Computed values

| Crystal | Symmetry | Case | Theory | Remark | Result |
|---|---|---|---|---|---|
| TaTi2Si3 | P2/m | - | r2SCAN meta-GGA | - | shortest interatomic distance 2.565 angstrom |
| Mg3Zn8Al | Cm | neutral Al_Zn (site 2 of 4), supercell of 36 atoms | OFR2 | - | average DOS within approximately ±0.4 eV of the Fermi level 0.292 states/eV per atom |
| Na3CoO2(100) surface | P4_2/mnm | 13.9 Å slab | HSE06 hybrid DFT | - | calculated band-gap energy 1.9 eV |
| ZrRuRhGa | F-43m | - | r2SCAN meta-GGA | - | average DOS within approximately ±0.2 eV of the Fermi level 0.087 states/eV per atom |
| La2TaN3O | Immm | neutral Ta_i, vs. pure elements, 35 atoms/cell | DFT (PBEsol) | - | formation enthalpy 3.1 eV |
| SrCo3Rh2P2 | Cm | - | DFT (PBEsol) | - | bulk modulus B0 157 GPa |
| At | Cmce | two-dimensional (2D) nanosheet, 4 monolayers | HSE12s | - | calculated band-gap energy 1.3 eV |
| Al2BAs3(010) surface | Imm2 | 5.7 Å slab | HSE06 hybrid DFT | - | conduction band minimum below the vacuum level 4.2 eV |
| FeCo5Ga6 | C2/m | Cd_Ga (next to 6 Co and 2 Fe), 1/12 substitution | PET-MAD-S 1.6 (machine-learned potential) | - | substitution energy 1.8 eV |
| Cs2InCrBr6 | Fm-3m | - | HSE06 hybrid DFT | not the ground state | calculated widest gap in the density of states around EF 1.660 eV; calculated ε(lowest unoccupied) − ε(highest occupied) 1.660 eV; largest local magnetic moment (spin contribution) 3.091 μB |
| Rb2KOCl | Cmcm | (100) surface, 8.2 Å film | DFT (PBEsol) | - | conduction band minimum below the vacuum level 1.3 eV |
| Y4Ru2Ag | R-3m | - | PET-OMat-S (machine-learned potential) | - | average volume per atom 23 Å3/atom |
| Cu2Sn | P4/nmm | Ge_Sn, 1/8 substitution | r2SCAN meta-GGA | - | substitution energy 0.3 eV |
| TiMoC | - | film with its surfaces parallel to the (110) planes, t ≈ 8 Å, outermost Ti atoms replaced with V | r2SCAN meta-GGA | - | average DOS within approximately ±0.2 eV of the Fermi level 0.673 states/eV per atom |
| YSi3 | I4/mmm | Gd substituting for Y (site 1 of 2), 1 in 8 | PBEsol+U | - | average DOS within approximately ±0.4 eV of the Fermi level 0.369 states/eV per atom; spin polarization around the Fermi energy 0.24 %; net spin magnetic moment per cell 7.02 μB; largest local magnetic moment (spin contribution) 6.903 μB |
| La3Pt2Zn4 | C2/m | - | N12 | - | average DOS within approximately ±0.4 eV of the Fermi level 0.828 states/eV per atom |
| FeIr2Ni8(110) surface | C2/m | 6.8 Å slab | HSE06 hybrid DFT | - | calculated band-gap energy 0.0 eV |
| SrCu3Ge2 | P6_3/mmc | neutral V_Ge, supercell of 36 atoms | HSE06 hybrid DFT | - | average DOS within approximately ±0.4 eV of the Fermi level 0.341 states/eV per atom |
| ZrCl2Br2 | P2/c | - | BEEF-vdW | - | ΔEf -1.8 eV atom⁻¹ |
| baddeleyite-type TaNO | - | Hf_Ta, 1/8 substitution | DFT (PBEsol) | - | substitution energy 0.3 eV |
| MgCdZnSe3 | Imm2 | (010) surface, 4.2 Å film | SCAN+rVV10 | - | calculated lowest direct band-gap energy E_dir 2.606 eV |
| Pb4SnSe2STe2 | Amm2 | - | DFT (PBEsol) | - | ΔEf -0.4 eV atom⁻¹ |
| LuPd2Si2 | I4/mmm | neutral V_Pd, supercell of 25 atoms | r2SCAN meta-GGA | - | average DOS within approximately ±0.4 eV of the Fermi level 0.434 states/eV per atom |
| NaCd2GaO4 | I-42m | neutral O_i, supercell of 40 atoms | evGW@r²SCAN | - | calculated widest gap in the density of states around EF 2.112 eV; calculated ε(lowest unoccupied) − ε(highest occupied) 2.112 eV |
| MgLaRhSi2 | I-4m2 | (100) surface, 10.3 Å film | DFT (PBEsol) | - | work function Φ 3.7 eV |
| Co3Ni2Ag(11-20) surface | P-6m2 | 3.8 Å slab | r2SCAN meta-GGA | - | average DOS within approximately ±0.2 eV of the Fermi level 0.812 states/eV per atom; spin polarization around the Fermi energy -62.23 %; largest local magnetic moment (spin contribution) 2.143 μB |
| Cu7Al | Fm-3m | neutral H_i, 32-atom simulation cell, Al-rich chemical potentials | WC | doubtful: it includes the strain energy of another functional's geometry | formation enthalpy 0.4 eV |
| Ca8Mg2Rh | - | film with its surfaces parallel to the (001) planes, ca. 13 Å thick, in the ordered crystal's own setting, outermost Ca sites occupied by Li | HSE06 hybrid DFT | - | work function Φ 3.0 eV |
| Ba2BiTaO6 | R-3 | Pd substituting for Bi, 1 in 4 | HSE06 hybrid DFT | - | largest local magnetic moment (spin contribution) 1.552 μB |
| double perovskite Sr2ScSbO6 | P2_1/c | - | HSE06 hybrid DFT | - | calculated band-gap energy 5.8 eV |
| Ti3CuZn2 | P4/mmm | (110) surface, 7.8 Å film | PET-OMat-S (machine-learned potential) | - | surface energy 1.6 J/m2 |
| SrPt2As2(010) surface | P2_1/c | 4.5 Å slab | r2SCAN meta-GGA | - | average DOS within approximately ±0.4 eV of the Fermi level 0.400 states/eV per atom |